LiAgCuPS4 in #39 | r2SCAN (remark: doubtful) | CBM effective mass 1.14 mₑ
BaSrSO in #119 | LDA | CBM effective mass 0.44 mₑ
BaSrCa2Sn2 in Pmn21 | r2SCAN | CBM effective mass 0.25 mₑ
Y2TaNbN4O2 in Pm | HSE06 (remark: doubtful) | CBM effective mass 1.08 mₑ